Computed values

Crystal & Symmetry & Case & Functional & Remark & Formation energy [eV] \\
\hline
PbGeC₂ & No. 115 & point defect v_Pb×, relative to the pure elements, supercell of 32 atoms & revPBE+D3(BJ) & doubtful: it includes the strain energy of another functional's geometry & 3.86 \\
NiVSi & No. 216 & neutral vanadium self-interstitial, relative to the pure elements, supercell of 24 atoms & optB86b-vdW & doubtful: it includes the strain energy of another functional's geometry & 0.23 \\
Al₉Nb₂Ta & No. 71 & point defect v_Nb×, relative to the pure elements, supercell of 36 atoms & vdW-DF-cx & doubtful: it includes the strain energy of another functional's geometry & 2.44 \\
W3MoSe4Te4 & Pm & neutral Mo-on-W antisite (next to 2 Se, 4 Te and 2 W), 24-atom cell, from the pure elements & MACE-MPA-0 (machine-learned potential) & doubtful: it includes the strain energy of another functional's geometry & -0.43 \\
VNbN₂ & No. 25 & point defect Oᵢ×, relative to the pure elements, supercell of 32 atoms & r²SCAN & doubtful: it includes the strain energy of another functional's geometry & 2.77 \\
NiB & Cmcm & neutral H interstitial, 24-atom cell, B-rich & r²SCAN & doubtful: it includes the strain energy of another functional's geometry & 1.44 \\
ordered AlAs₀.₅Sb₀.₅ & No. 156 & point defect v_Sb×, relative to the pure elements, supercell of 36 atoms & PBEsol & - & 2.75 \\
ordered Zr₀.₂₅Ti₀.₇₅O₂ & No. 10 & point defect v_O× (site 2 of 4), relative to the pure elements, supercell of 48 atoms & MACE-MPA-0 (machine-learned potential) & - & 3.80 \\
alpha-silicon nitride & - & point defect v_N× (site 3 of 4), 28-atom host supercell, N-rich regime & BLYP & doubtful: it includes the strain energy of another functional's geometry & 4.90 \\
silver copper sulfide & No. 63 & point defect S_Ag×, relative to the pure elements, supercell of 24 atoms & LDA & doubtful: it includes the strain energy of another functional's geometry & 0.46 \\
ordered Mg₀.₂₅Cd₀.₂₅Zn₀.₅O & No. 156 & point defect v_O× (site 3 of 8), relative to the pure elements, supercell of 48 atoms & PBE & - & 3.83 \\
TaSiC₂ & No. 160 & point defect v_C× (next to 3 Si and 1 Ta), relative to the pure elements, supercell of 28 atoms & AM05 & doubtful: it includes the strain energy of another functional's geometry & 1.63 \\
YCI & No. 12 & point defect v_Y×, relative to the pure elements, supercell of 24 atoms & optB88-vdW & doubtful: it includes the strain energy of another functional's geometry & 4.11 \\
Al₃ScO₆ & No. 146 & point defect v_O× (site 2 of 2), relative to the pure elements, supercell of 40 atoms & PBE & - & 6.53 \\
AgNaTe & No. 129 & point defect v_Na×, relative to the pure elements, supercell of 24 atoms & PBEsol+D3(BJ) & doubtful: it includes the strain energy of another functional's geometry & 2.19 \\
ordered Na₀.₈Li₀.₂F & No. 166 & point defect Li_Na× (site 2 of 2), relative to the pure elements, supercell of 30 atoms & SevenNet-0 (machine-learned potential) & - & -0.29 \\
MoW₂NbSi₈ & No. 10 & point defect v_Si× (next to 2 Mo, 5 Si and 3 W), relative to the pure elements, supercell of 24 atoms & LDA & - & 3.25 \\
ordered Sn₀.₅Ge₁.₅SiN₄ & No. 6 & point defect v_N× (site 8 of 8), relative to the pure elements, supercell of 28 atoms & PBE+D3(BJ) & doubtful: it includes the strain energy of another functional's geometry & 2.49 \\
In6PAs4Sb & Pm & neutral In-on-As antisite (site 1 of 4), 24-atom cell, from the pure elements & PET-MAD-S 1.6 (machine-learned potential) & - & 2.23 \\
ordered ZnS₀.₆Se₀.₂Te₀.₂ & No. 44 & point defect v_Zn× (site 2 of 5), relative to the pure elements, supercell of 30 atoms & PBEsol & - & 1.98 \\
ordered Hf₀.₁₂₅Ti₀.₈₇₅Si & No. 6 & point defect Hᵢ×, relative to the pure elements, supercell of 32 atoms & r²SCAN & - & 0.22 \\
SnAg₆Sb & No. 25 & point defect v_Ag× (site 1 of 4), relative to the pure elements, supercell of 32 atoms & AM05 & doubtful: it includes the strain energy of another functional's geometry & 0.75 \\
GeSi3C3Sn & P3m1 & neutral C vacancy (next to 1 Si), 32-atom cell, from the pure elements & PBEsol & doubtful: it includes the strain energy of another functional's geometry & 0.18 \\
PtSe2 & - & neutral Pt vacancy in a sheet, 36-atom cell, Pt-rich & revPBE & doubtful: it includes the strain energy of another functional's geometry & 2.94 \\